Simulation summary

RPBE at r2SCAN's lattice gives Al on Y's site next to interstitial O in cubic Y2O3 (Ia-3) (charge 0, C1 symmetry) a d(O–O) at the defect of 1.502 Å and an average Al–O bond length over 2 bonds to the defect Al of 1.868 Å.
HSE06 at r2SCAN's lattice gives Hf_{Al}–O_{i} in α-aluminium oxide (#167) (charge +2, C1 symmetry) a d(O–O) at the defect of 1.336 Å.
r²SCAN gives Si_{In}–O_{i} in bixbyite indium sesquioxide (charge +2, C1 symmetry) a d(O–O) at the defect of 1.366 Å, an average Si–O bond length over 3 bonds to the defect Si of 1.762 Å and a total spin moment m_spin of 1 Bohr magnetons.
r2SCAN+rVV10 predicts that an O atom (in O2; bonded to O; accepting an H bond from N) of reacted O3 (split into O2 (on Si) and H2NO (with NH2 from the slab, with no bond to the surface)) on amorphous Si2N2O surface with NH2, OH and NH densities of 1.7, 3.4 and 3.4 nm⁻², respectively (coverage 0.85 per nm²) (remark: one small patch, and a learned potential made the glass; the surface is metastable, as it has a lower form; other products may be lower) has a d_O-O of 1.40 Å, a H···acceptor distance of the hydrogen bond accepted from N of 2.17 Å and a height along the surface normal, measured from the adsorbate-free slab's topmost heavy atom of 0.2 Å.